Computed values

crystal & symmetry & system & theory & remark & result & lab value \\
\hline
Be2Si2P3As & C2 & Sb substituting for As, 1 in 6 & HISS & - & calculated widest band gap in the vicinity of the Fermi level 1.912 eV; calculated highest occupied to lowest unoccupied eigenvalue gap 1.912 eV & - \\
Ag2Ga2GeO6 & C2/m, No. 12 & - & HSE06 & - & calculated Eg 2.44 eV & - \\
vanadium nickel phosphide VNiP & P-62m, No. 189 & - & MGGAC & - & DOS within ~0.4 eV of EF 0.833 states/eV per atom & - \\
barium vanadium sulfide BaVS3 & Cmc21, No. 36 & (110) surface plane, t_film = 11.5 Å & r²SCAN & doubtful: this method may have relaxed the cell to another structure than the given one & surface formation energy 0.32 J m⁻² & - \\
intermetallic Zr2MoRh & P4/mmm, No. 123 & neutral antisite Zr on the Rh sublattice (ZrRh), 32-atom simulation cell, with respect to the elemental phases & HSE06 & doubtful: it includes the strain energy of another functional's geometry & formation enthalpy 2.64 eV & - \\
SrCuMnTe3 & P21/m & (001) surface, 9.0 Å film & HSE06 & - & vacuum work function 5.38 eV & - \\
MgHg3S3Se & R3m & (11-20) surface, 4.2 Å film & HSE06 & - & ionization energy 6.25 eV & - \\
RbBrCl2 & P63/mmc, No. 194 & neutral Br monovacancy (VBr), 32-atom simulation cell & r²SCAN & - & mean radial displacement of the defect's first coordination shell (positive outward) 0.080 Å; greatest distance moved by any host atom 0.139 Å & - \\
barium scandium niobium oxide Ba3ScNb2O9 & P-3m1, No. 164 & neutral Nb monovacancy (VNb), 30-atom simulation cell & PBEsol & - & DOS within ~0.4 eV of EF 0.681 states/eV per atom & - \\
(101)-oriented intermetallic RhCu surface & I41/amd, No. 141 & t_film = 9.9 Å & PBEsol & - & vacuum work function 4.95 eV & - \\
tantalum chloride TaCl4 & C2/m, No. 12 & Nb at the Ta position (NbTa), 1/12 substitution & HSE06+D3(BJ) & - & calculated widest band gap in the vicinity of the Fermi level 2.008 eV; calculated highest occupied to lowest unoccupied eigenvalue gap 2.008 eV & - \\
magnesium lead tin selenide MgPb3Sn2Se6 & P3m1, No. 156 & neutral antisite Mg on the Sn sublattice (MgSn) (site 1 of 2), 36-atom simulation cell, with respect to the elemental phases & PBEsol & - & formation enthalpy -1.41 eV & - \\
(101)-oriented intermetallic W3MoCr2 surface & P4/mmm, No. 123 & t_film = 11.6 Å & HSEsol & - & calculated Eg 0.00 eV & - \\
Si5Ge4Sn & C2 & Sb substituting for Sn, 16.7% Sb & r²SCAN & - & calculated highest occupied to lowest unoccupied eigenvalue gap 0.000 eV & - \\
scandium zirconium nitride Sc2ZrN3 & Immm, No. 71 & (001) surface plane, t_film = 4.8 Å & HSE12s & - & DOS within ~0.2 eV of EF 0.271 states/eV per atom & - \\
intermetallic SrPdAg4 & F-43m, No. 216 & La at the Sr position (LaSr), 1/4 substitution & optB88-vdW & doubtful: the average over energy may be far from the value at the Fermi level itself, and can even change the other way & DOS within ~0.4 eV of EF 0.339 states/eV per atom & - \\
(010)-oriented wurtzite-derived ZnTiN2 surface & - & t_film = 9.7 Å & HSE06 & - & calculated minimum direct band gap 3.364 eV & - \\
intermetallic Zr3Fe2Au & - & (101) slab, thickness: approx. 9 Å, indexing: ordered cell & r²SCAN & - & vacuum work function 3.80 eV & - \\
(010)-oriented intermetallic Ca2NiCuSn4 surface & Amm2, No. 38 & t_film = 10.9 Å & HSE06 & - & vacuum work function 3.84 eV & - \\
Na2TlAs & P21/m & (010) surface, 6.8 Å film & HSE06 & - & electron affinity 2.68 eV & - \\
HfNb2N & P4/nmm & (100) surface, 6.5 Å film & r²SCAN & - & average distance from each atom to its closest neighbor 2.278 Å; slab thickness d between the centres of the outermost atoms 5.056 Å; shortest interatomic distance 1.979 Å & - \\
Cu2ZnSiSe4 & Pmn21, No. 31 & - & HISS & - & calculated widest band gap in the vicinity of the Fermi level 2.252 eV; calculated highest occupied to lowest unoccupied eigenvalue gap 2.252 eV & band gap 2.2 eV (wurtz-stannite, 300 K, indirect) \\
beta-Sr2SiO4 & - & Ba at the Sr position (BaSr) (8-fold site), 1/8 substitution & r²SCAN & - & unit-cell parameter a 5.709 Å; lattice parameter b 7.142 Å; c lattice constant 11.17 Å; average distance from the impurity site to the 8 nearest atoms 2.730 Å; ΔV/V (per-atom volumes) 2.400 % & - \\
(001)-oriented intermetallic TaRh2 surface & Cmcm, No. 63 & t_film = 7.8 Å & HSE06 & doubtful: it includes the strain energy of another functional's geometry & surface formation energy 2.70 J m⁻² & - \\